compound & symmetry & system & theory & work function [eV] \\
\hline
Gd2Zn & I4/mmm & (110) surface & r²SCAN & 3.6 \\